[HSE06 with spin–orbit coupling] Ag2SrGeSe4 (I222), valence-band holes: thermoelectric power (TEP) at 600 K with doping of 1e+18 per cubic centimetre = 454 μV K⁻¹, thermoelectric power (TEP) at 600 K with doping of 1e+19 per cubic centimetre = 260 μV K⁻¹, thermoelectric power (TEP) at 600 K with doping of 1e+20 per cubic centimetre = 99 μV K⁻¹